When tetragonal ordered Mg0.5Hg0.5Se (#115) is calculated with LDA, the lowest ω_opt(Γ) (< 0 if imaginary) is 35.85 cm⁻¹. We ran PET-OMAD-S (machine-learned potential) on tetragonal Cu-Bi-Sn compound Cu3Bi3Sn2 (#99) and found that its lowest ω_opt(Γ) (< 0 if imaginary) is -26.61 cm⁻¹. When hexagonal tungsten tin sulfide WSnS4 (#187) is calculated with PBE+D3(BJ), the lowest ω_opt(Γ) (< 0 if imaginary) is 31.46 cm⁻¹. We ran SevenNet-l3i5 (machine-learned potential) on delta-WN (P-6m2) and found that its lowest ω_opt(Γ) (< 0 if imaginary) is 216.5 cm⁻¹. We ran GGA-PBEsol on rock-salt ScN (#225) (biaxial ε∥ = -3%, (001) plane) and found that its lowest ω_opt(Γ) (< 0 if imaginary) is 216.5 cm⁻¹. We ran PET-OMat-S (machine-learned potential) on AgAlCl4 (P-42c) and found that its lowest ω_opt(Γ) (< 0 if imaginary) is 24.93 cm⁻¹. When CuPt-ordered In0.5Ga0.5Sb ((0001) biaxial strain, ε∥ = -2.25%, ε⊥ = 0) is calculated with GGA-PBE, the lowest ω_opt(Γ) (< 0 if imaginary) is 32.29 cm⁻¹. When orthorhombic ordered CsPbCl0.5Br2.5 (#42) is calculated with LDA, the lowest ω_opt(Γ) (< 0 if imaginary) is 19.40 cm⁻¹. When hexagonal close-packed Ni (uniaxial strain ∥ [1-100]: -0.8%) is calculated with MEAM (force field), the lowest ω_opt(Γ) (< 0 if imaginary) is 155.8 cm⁻¹. When cubic KBaTiNbO6 (#216) is calculated with GGA-PBEsol, the lowest ω_opt(Γ) (< 0 if imaginary) is -170.2 cm⁻¹. When cubic ordered Na0.75Li0.25Br (#215) is calculated with MACE-MPA-0 (machine-learned potential), the lowest ω_opt(Γ) (< 0 if imaginary) is 40.83 cm⁻¹. We ran PBE+D3 on trigonal BaGaGeH (#156) (biaxial ε∥ = +4.5%, (11-20) plane) and found that its lowest ω_opt(Γ) (< 0 if imaginary) is 78.21 cm⁻¹. When hexagonal europium silver copper arsenide Eu2AgCuAs2 (#187) is calculated with MACE-MPA-0 (machine-learned potential), the lowest ω_opt(Γ) (< 0 if imaginary) is 51.06 cm⁻¹. We ran GFN1-xTB (tight binding) on monoclinic indium gallium aluminum arsenide InGaAlAs3 (#8) and found that its lowest ω_opt(Γ) (< 0 if imaginary) is 20.46 cm⁻¹. We ran GGA-PBE on quartz (SiO2) (#154) and found that its lowest ω_opt(Γ) (< 0 if imaginary) is 112.3 cm⁻¹ and its one-third of the trace of the high-frequency dielectric tensor is 2.418. As measured, it has an electronic permittivity of 2.4 (α-quartz). When CsInHf2O6 (P4/mmm) (at 6 GPa) is calculated with GGA-PBE, the lowest ω_opt(Γ) (< 0 if imaginary) is -170.8 cm⁻¹.